rhombohedral TiBiO₃ (space group R-3c, no. 167) was studied in HSE06, where its computed band gap equals 0.00 eV.
CrMnO4 (space group Cmmm) was studied in LDA, where its density of states within about 0.2 eV of the Fermi level equals 0.445 states/eV per atom, its spin polarisation near the Fermi level equals -53.39 % and its largest spin moment on one atom equals 2.220 μB.